HSE predicts that Al(Si)-F(O) in hafnon (HfO4Si) (charge -1, spin 1/2, about Cs symmetry, nucleus: O with 1 Si at 1.60 Å and 2 Hf at 2.18 to 2.19 Å, 2.18 Å from the atom with the most spin, mean of 2 alike) (remark: this charge is never the stable one) has a smallest-magnitude principal value of the ¹⁷O hyperfine tensor of 4.14 MHz, a principal component of A(¹⁷O) with the second-largest magnitude of 9.20 MHz, a ¹⁷O HFC principal value A_ii (greatest in magnitude) of 9.64 MHz and a core-polarization contribution to the ¹⁷O isotropic hyperfine coupling constant of 0.28 MHz.